{"formula": "AgCoGaO3 (100) surface", "sg": "Pmn2_1", "case": "6.0 Å thin film", "xc": "GGA-PBE", "mean distance to the nearest neighbour [Å]": 1.986, "distance between the film's outermost nuclei [Å]": 4.810, "shortest distance between two atoms [Å]": 1.821}
{"formula": "zincblende cadmium telluride (110) surface", "sg": "F-43m", "case": "11.7 Å thin film", "xc": "GGA-PBE", "mean distance to the nearest neighbour [Å]": 2.815, "distance between the film's outermost nuclei [Å]": 9.736, "shortest distance between two atoms [Å]": 2.792}
{"formula": "hcp cadmium (0001) surface", "case": "11.3 Å thin film", "xc": "GGA-PBEsol", "mean distance to the nearest neighbour [Å]": 2.939, "distance between the film's outermost nuclei [Å]": 8.315, "shortest distance between two atoms [Å]": 2.939}
{"formula": "K2Zn6O7 (100) surface", "sg": "P4_2/mnm", "case": "10.8 Å thin film", "xc": "r²SCAN", "mean distance to the nearest neighbour [Å]": 2.015, "distance between the film's outermost nuclei [Å]": 9.389, "shortest distance between two atoms [Å]": 1.863}
{"formula": "Sn3GeN2Br2", "case": "free-standing 2D crystal", "xc": "GGA-PBE", "mean distance to the nearest neighbour [Å]": 2.308, "height between the outermost atoms [Å]": 8.387, "lattice constant a [Å]": 3.669, "lattice constant b [Å]": 4.696, "mean distance from Sn to its nearest neighbour [Å]": 2.239, "mean distance from Ge to its nearest neighbour [Å]": 1.975}
{"formula": "trigonal tellurium (0001) surface", "sg": "P3_121", "case": "9.9 Å thin film", "xc": "GGA-PBEsol", "remark": "doubtful", "mean distance to the nearest neighbour [Å]": 2.804, "shortest distance between two atoms [Å]": 2.730}
{"formula": "Ta2Mo3", "sg": "Fmmm", "case": "(010) surface, 6.9 Å film", "xc": "GGA-PBE", "mean distance to the nearest neighbour [Å]": 2.720, "distance between the film's outermost nuclei [Å]": 4.677, "shortest distance between two atoms [Å]": 2.672}
{"formula": "SnSSe", "sg": "P6_3mc", "case": "free-standing 2D crystal, 4L", "xc": "r²SCAN+D3(BJ)", "mean distance to the nearest neighbour [Å]": 2.627, "height between the outermost atoms [Å]": 21.28, "mean spacing of the layers [Å]": 6.081}
{"formula": "CdHg2Te3 (010) surface", "sg": "Imm2", "case": "13.8 Å thin film", "xc": "GGA-PBEsol", "mean distance to the nearest neighbour [Å]": 2.780, "distance between the film's outermost nuclei [Å]": 11.95, "shortest distance between two atoms [Å]": 2.766}
{"formula": "Zn2SeTe (11-20) surface", "sg": "R3m", "case": "8.4 Å thin film", "xc": "GGA-PBE", "mean distance to the nearest neighbour [Å]": 2.488, "distance between the film's outermost nuclei [Å]": 7.068, "shortest distance between two atoms [Å]": 2.422}
{"formula": "LiMnS2 (11-20) surface", "sg": "R-3m", "case": "3.5 Å thin film", "xc": "GGA-PBE", "remark": "not the ground state", "mean distance to the nearest neighbour [Å]": 2.311, "distance between the film's outermost nuclei [Å]": 1.985, "shortest distance between two atoms [Å]": 2.285}
{"formula": "NbFe6Ge6 (10-11) surface", "sg": "P6/mmm", "case": "11.5 Å thin film", "xc": "GGA-PBE", "mean distance to the nearest neighbour [Å]": 2.484, "distance between the film's outermost nuclei [Å]": 10.26, "shortest distance between two atoms [Å]": 2.375}
{"formula": "Sn3Se4S2", "sg": "P-1", "case": "free-standing 2D crystal, 2L", "xc": "r²SCAN+D3(BJ)", "mean distance to the nearest neighbour [Å]": 2.633, "height between the outermost atoms [Å]": 9.376, "mean spacing of the layers [Å]": 6.187}
{"formula": "hafnium oxide (HfO2)", "case": "(101)-oriented film, around 9 angstroms thick, outermost oxygen swapped out for sulfur", "xc": "GGA-PBEsol", "mean distance to the nearest neighbour [Å]": 2.236, "height between the outermost atoms [Å]": 8.661, "distance from a replaced site to the nearest atom of the rest of the film [Å]": 2.536}
{"formula": "PtCuAl4 (11-20) surface", "sg": "R-3m", "case": "8.2 Å thin film", "xc": "r²SCAN", "mean distance to the nearest neighbour [Å]": 2.463, "distance between the film's outermost nuclei [Å]": 6.080, "shortest distance between two atoms [Å]": 2.408}
{"formula": "NaAgO (110) surface", "sg": "F-43m", "case": "4.0 Å thin film", "xc": "GGA-PBE", "mean distance to the nearest neighbour [Å]": 2.130, "distance between the film's outermost nuclei [Å]": 3.314, "shortest distance between two atoms [Å]": 2.077}
{"formula": "TaNbCTe (100) surface", "sg": "Imm2", "case": "9.6 Å thin film", "xc": "GGA-PBE", "mean distance to the nearest neighbour [Å]": 2.319, "distance between the film's outermost nuclei [Å]": 9.114, "shortest distance between two atoms [Å]": 1.986}
{"formula": "Cd5MgS5Se (10-10) surface", "sg": "P31m", "case": "18.6 Å thin film", "xc": "r²SCAN", "mean distance to the nearest neighbour [Å]": 2.496, "distance between the film's outermost nuclei [Å]": 17.05, "shortest distance between two atoms [Å]": 2.422}
{"formula": "PdAuCu2Sn2", "sg": "I4mm", "case": "(100) surface, 8.0 Å film", "xc": "GGA-PBE", "mean distance to the nearest neighbour [Å]": 2.655, "distance between the film's outermost nuclei [Å]": 6.157, "shortest distance between two atoms [Å]": 2.587}
{"formula": "mercury (Hg)", "sg": "P6/mmm", "case": "(11-20) facet, 11.2 Å thin film", "xc": "GGA-PBE", "mean distance to the nearest neighbour [Å]": 3.286, "distance between the film's outermost nuclei [Å]": 8.847, "shortest distance between two atoms [Å]": 3.235}
{"formula": "sodium orthovanadate (Na3VO4)", "sg": "I-42m", "case": "(100) facet, 12.5 Å thin film", "xc": "GGA-PBEsol", "mean distance to the nearest neighbour [Å]": 1.906, "distance between the film's outermost nuclei [Å]": 11.69, "shortest distance between two atoms [Å]": 1.694}
{"formula": "CdZnSe2 (11-20) surface", "sg": "P3m1", "case": "6.2 Å thin film", "xc": "GGA-PBEsol", "mean distance to the nearest neighbour [Å]": 2.451, "distance between the film's outermost nuclei [Å]": 4.630, "shortest distance between two atoms [Å]": 2.373}
{"formula": "TaNbC2 (110) surface", "sg": "P4/mmm", "case": "4.4 Å thin film", "xc": "GGA-PBEsol", "mean distance to the nearest neighbour [Å]": 2.135, "distance between the film's outermost nuclei [Å]": 2.293, "shortest distance between two atoms [Å]": 2.117}
{"formula": "In2AlNAs2 (100) surface", "sg": "Imm2", "case": "3.8 Å thin film", "xc": "GGA-PBE", "mean distance to the nearest neighbour [Å]": 2.246, "distance between the film's outermost nuclei [Å]": 3.954, "shortest distance between two atoms [Å]": 1.796}